NaMnS₂ in Pmn2₁; r²SCAN; magnitude of the Mn quadrupole coupling constant 9.79 MHz; highest-frequency Mn NQR line 2.73 MHz
PrTbYb₂S₆ in P2₁/m; r2SCAN+rVV10; electronic density of states at the Fermi level N(E_F) 0.49 per eV per atom
CoPtCu in P4/nmm; HSE; calculated band-gap energy 0.00 eV
RbFeU₂S₄ in Cmcm; r²SCAN; absolute local spin moment on Fe including SOC 2.74 μB; absolute local spin moment on U including SOC 2.30 μB; net μ_spin (SOC) 2.68 μB per formula unit
CoPt₃ in P4/mmm; r²SCAN; bulk modulus 253 GPa
ScRhSb2 in P-3m1; r²SCAN; V_zz at the Sb nucleus 6.97 ×10²¹ V/m²; asymmetry parameter η of the Sb EFG tensor 0.00; magnitude of the Sb quadrupole coupling constant 91.5 MHz; highest-frequency Sb NQR line 27.5 MHz
NbMnPd6 in P4/mmm; r²SCAN; imaginary part of the dielectric constant due to interband transitions at 3 eV 23; imaginary part of the dielectric constant due to interband transitions at 5 eV 6.6
C₈H₆Br₂CdN₄ in Cmcm; r2SCAN+rVV10; electron effective mass parallel to the layers 4.3 mₑ; electron DOS mass m_de 8.0 mₑ; effective density of states for electrons at room temperature 5.7e+20 cm⁻³; ΔE to next CB 0.25 eV; hole eff. mass 1.6 mₑ; effective hole mass in the layer plane 1.1 mₑ
LaMg4Ir in Pmma; r²SCAN; hyperbolic spectral bandwidth Δ(ħω) 0.00 eV; absorptive part ε_2 of the interband dielectric function averaged from 800 to 2500 nm 41
C₁₆H₁₂Cl₄N₂O₂ in C2/c; r2SCAN+rVV10; mean atoms-in-molecules (AIM) charge on C 0.26 e; mean atoms-in-molecules (AIM) charge on H 0.16 e; mean atoms-in-molecules (AIM) charge on O -1.22 e; mean atoms-in-molecules (AIM) charge on N -1.32 e; mean atoms-in-molecules (AIM) charge on Cl -0.26 e
Sr₂Pd₄Ga₃Si in P4̄m2; r²SCAN; mean Bader atomic volume of strontium 18.1 Å³; mean Bader atomic volume of palladium 22.8 Å³; mean Bader atomic volume of gallium 16.8 Å³; mean Bader atomic volume of silicon 18.1 Å³
Hf₃Co in Imm2; r²SCAN; electronic density of states at the Fermi level N(E_F) 0.80 per eV per atom